r2SCAN+rVV10 run on Li5HF4 (R-3m), +1% biaxial strain in the (0001) plane finished: computed smallest direct gap = 6.441 eV
r2SCAN0 run on Mg3BN3 (P4/mmm), +1.5% biaxial strain in the (001) plane finished: computed smallest direct gap = 2.378 eV, energy relative to the unstrained cell = 4.144 meV/atom, mean in-plane stress, positive in tension = 4.329 GPa
MS1 run on Al4PAs2Sb (P-4m2), on the lattice of Ga4PAs2Sb finished: computed smallest direct gap = 1.437 eV
BLYP run on tetragonal BaWO4, -3% biaxial strain in the (001) plane, other dimensions held finished: computed smallest direct gap = 4.932 eV
evGW0@r2SCAN run on BaBiO2I (I4mm) finished: computed smallest direct gap = 3.770 eV
HISS run on stannite-type Cu2ZnGeTe4, -1.5% uniaxial strain along [100] finished: computed smallest direct gap = 0.908 eV, energy relative to the unstrained cell = 0.913 meV/atom, uniaxial stress, positive in tension = -0.711 GPa
B3LYP+SOC run on Ge5Si3 (Cm), +2% biaxial strain in the (010) plane, other dimensions held finished: computed smallest direct gap = 1.123 eV, energy relative to the unstrained cell = 9.976 meV/atom, mean in-plane stress, positive in tension = 3.376 GPa
DFT (PBEsol) run on Ba3SrTa2O9 (P-3m1), +1% biaxial strain in the (0001) plane finished: computed smallest direct gap = 3.488 eV
DD-RSH-CAM run on wurtzite ZnS (P6_3mc), -2.4% uniaxial strain along [11-20] finished: computed smallest direct gap = 3.930 eV; vs experiment: unstrained ZnS (2H, P63mc): band gap 3.91 eV (2 K, gap at Gamma)
hybrid DFT (HSE06) run on magnesite (MgCO3), -4.5% uniaxial strain along [1-100], other dimensions held finished: computed smallest direct gap = 7.530 eV
hybrid DFT (HSE06) run on In2GaP3 (I-4m2), -2.25% biaxial strain in the (001) plane finished: computed smallest direct gap = 1.708 eV
DFT (r2SCAN) run on Ca2ZnO2ClBr (I4mm) finished: computed smallest direct gap = 3.459 eV
hybrid DFT (HSE06) run on ScZnAsO (R-3m) finished: computed smallest direct gap = 1.160 eV
TM run on BaLaAgS2Se (Cmcm) finished: computed smallest direct gap = 1.890 eV
PBEsol+D3 run on Rb2KTeH (P4/mmm) finished: computed smallest direct gap = 2.526 eV
TASK run on Be4SO3 (Amm2), +1% biaxial strain in the (001) plane finished: computed smallest direct gap = 4.736 eV
hybrid DFT (HSE06) run on SnPbSi2O8 (Cmmm), on the lattice of SnGeSi2O8 finished: computed smallest direct gap = 4.163 eV
TASK run on HgCd3S3Te (R3m) finished: computed smallest direct gap = 0.610 eV
HSE06+D3(BJ) run on ordered As2Se1.5Te1.5 (Cm), -1% biaxial strain in the (100) plane finished: computed smallest direct gap = 0.823 eV
hybrid DFT (HSE06) run on Zn6HfO8 (Fm-3m) finished: computed smallest direct gap = 2.981 eV
hybrid DFT (HSE06) run on RbTlSb2S4 (C2) (remark: doubtful: it relaxed to a cell whose proportions differ from the given one's by over 8%) finished: computed smallest direct gap = 2.153 eV
AM05 run on ordered Cd0.4Zn0.6Se (R3m), on the lattice of Mg2Zn3Se5 finished: computed smallest direct gap = 0.813 eV
AM05 run on CsKMgSe2 (I-4m2) finished: computed smallest direct gap = 1.681 eV
SOGGA run on Al3BN4 (P-43m) finished: computed smallest direct gap = 3.139 eV